DFT results

We ran PET-OMat-S (machine-learned potential) on rutile-type zirconia (P4₂/mnm) and found that its lowest optical phonon frequency at Γ (imaginary shown as negative) is 78.22 cm^-1.
When CuAu-ordered GaAlAs₂ (P4̄m2) is calculated with DFT (PBEsol), the lowest optical phonon frequency at Γ (imaginary shown as negative) is 83.43 cm^-1.
We ran PET-OMat-S (machine-learned potential) on hexagonal La-Ag-Li compound LaAgLi (P6̄m2) and found that its lowest optical phonon frequency at Γ (imaginary shown as negative) is 87.81 cm^-1.
When trigonal GeSi₃ (P3m1) is calculated with GFN1-xTB (tight binding), the lowest optical phonon frequency at Γ (imaginary shown as negative) is 76.36 cm^-1.
When a 2D slab of copper tin oxide (CuSnO₂) is calculated with DFT (PBEsol), the lowest optical phonon frequency at Γ (imaginary shown as negative) is 152.9 cm^-1.
We ran DFT (PBEsol) on cubic nickel oxide (Ni₃O₄) (Fd3̄m) ((001) biaxial strain, ε = +2%) and found that its lowest optical phonon frequency at Γ (imaginary shown as negative) is 165.2 cm^-1.
We ran SevenNet-l3i5 (machine-learned potential) on RbAg4In6 (P-6m2) and found that its lowest optical phonon frequency at Γ (imaginary shown as negative) is 27.29 cm^-1.
We ran PET-OMAD-S (machine-learned potential) on In4S5Se (C2) (+1% uniaxial strain along [100]) and found that its lowest optical phonon frequency at Γ (imaginary shown as negative) is 56.05 cm^-1.
When epsilon-iron monosilicide ((001) in-plane biaxial strain of +1.6%, no out-of-plane cell relaxation) is calculated with SevenNet-l3i5 (machine-learned potential), the lowest optical phonon frequency at Γ (imaginary shown as negative) is 139.1 cm^-1.
When 3R-MoSe2 (R3m) (-0.75% biaxial strain in the (0001) plane) is calculated with rev-vdW-DF2, the lowest optical phonon frequency at Γ (imaginary shown as negative) is 163.7 cm^-1.
We ran GFN1-xTB (tight binding) on wurtzite indium nitride ((112̄0) in-plane biaxial strain of -2.25%, no out-of-plane cell relaxation) and found that its lowest optical phonon frequency at Γ (imaginary shown as negative) is 64.94 cm^-1.
We ran DFT (PBEsol) on orthorhombic SnSiO₄ (Pmn2₁) ((100) biaxial strain, ε = +0.75%) and found that its lowest optical phonon frequency at Γ (imaginary shown as negative) is 122.3 cm^-1, its mean electronic dielectric constant ε∞ is 4.104 and its static refractive index n(0) averaged over directions is 2.026.
We ran DFT (PBEsol) on monoclinic GeSiAs₂O (Cc) and found that its lowest optical phonon frequency at Γ (imaginary shown as negative) is 61.45 cm^-1.
We ran DFT (PBEsol) on Ge2STe (Pm) (+1.5% shear strain between [001] and [010]) and found that its lowest optical phonon frequency at Γ (imaginary shown as negative) is 58.48 cm^-1.
We ran PBE+D3(BJ) on 1T-nickel ditelluride (P3̄m1) (-3% [0001] uniaxial strain, lateral dimensions fixed) and found that its lowest optical phonon frequency at Γ (imaginary shown as negative) is 90.73 cm^-1.
We ran PET-OMAD-S (machine-learned potential) on cubic perovskite KBiO3 (Pm-3m) and found that its lowest optical phonon frequency at Γ (imaginary shown as negative) is 93.62 cm^-1.
When rhombohedral indium monotelluride (R3m) is calculated with PBE+D4, the lowest optical phonon frequency at Γ (imaginary shown as negative) is 31.43 cm^-1.
When cubic Pa-Ir compound PaIr₃ (Pm3̄m) ((001) biaxial strain, ε = +2.4%) is calculated with r2SCAN meta-GGA, the lowest optical phonon frequency at Γ (imaginary shown as negative) is 113.2 cm^-1.
We ran DFT-LDA on a 2D slab of NiFePBr (uniaxial strain εyy = +1.6%, y in-plane and ⊥ shortest lattice vector) and found that its lowest optical phonon frequency at Γ (imaginary shown as negative) is 93.44 cm^-1.
We ran r2SCAN meta-GGA on tetragonal Li-Mg-Bi compound LiMgBi (P4/nmm) and found that its lowest optical phonon frequency at Γ (imaginary shown as negative) is 51.27 cm^-1.
When dhcp aluminum is calculated with PET-OMat-S (machine-learned potential), the lowest optical phonon frequency at Γ (imaginary shown as negative) is 85.91 cm^-1.
We ran PET-OMat-S+D3(BJ) (machine-learned potential) on orthorhombic Hf₃Si₃N₈ (Imm2) and found that its lowest optical phonon frequency at Γ (imaginary shown as negative) is 72.31 cm^-1.
When hexagonal hafnium zirconium nitride (HfZrN₂) (P6̄m2) is calculated with DFT (PBE), the lowest optical phonon frequency at Γ (imaginary shown as negative) is 146.2 cm^-1.
When hexagonal yttrium gallium nitride (Y₇GaN₈) (P6̄m2) is calculated with PET-OMAD-S (machine-learned potential), the lowest optical phonon frequency at Γ (imaginary shown as negative) is 69.45 cm^-1.
When rhombohedral sodium tantalum niobium oxide (Na₂TaNbO₆) (R3) ((0001) biaxial strain, ε = +3%) is calculated with DFT (PBE), the lowest optical phonon frequency at Γ (imaginary shown as negative) is 37.07 cm^-1.
We ran DFT (PBEsol) on rhombohedral C₃Si₂ (R3m) and found that its lowest optical phonon frequency at Γ (imaginary shown as negative) is 139.1 cm^-1.
We ran PET-OMat-S (machine-learned potential) on orthorhombic Pt-Au-Ag-Zn compound PtAuAg₂Zn₄ (Pmmm) (remark: doubtful: it relaxed to a cell whose proportions differ from the given one's by over 8%) and found that its lowest optical phonon frequency at Γ (imaginary shown as negative) is 51.98 cm^-1.
When cubic Tl₂TeCl₆ (Fm3̄m) (-2% uniaxial deformation along [001]) is calculated with PET-MAD-S 1.6 (machine-learned potential), the lowest optical phonon frequency at Γ (imaginary shown as negative) is -43.90 cm^-1.
We ran PET-MAD-S 1.6 (machine-learned potential) on rhombohedral scandium indium nitride (Sc₆InN₇) (R3̄m) and found that its lowest optical phonon frequency at Γ (imaginary shown as negative) is 86.90 cm^-1.
When Al3PAs2 (Imm2) (-0.5% uniaxial strain along [010]) is calculated with DFT (PBEsol), the lowest optical phonon frequency at Γ (imaginary shown as negative) is 91.58 cm^-1, the mean electronic dielectric constant ε∞ is 9.115 and the static refractive index n(0) averaged over directions is 3.019.
We ran DFT (PBEsol) on WZ aluminum arsenide ((101̄0) biaxial strain, ε = -3%) and found that its lowest optical phonon frequency at Γ (imaginary shown as negative) is 57.12 cm^-1.
When orthorhombic titanium orthosilicate (Cmmm) (+1.6% uniaxial deformation along [100]) is calculated with DFT (PBE), the lowest optical phonon frequency at Γ (imaginary shown as negative) is -109.8 cm^-1.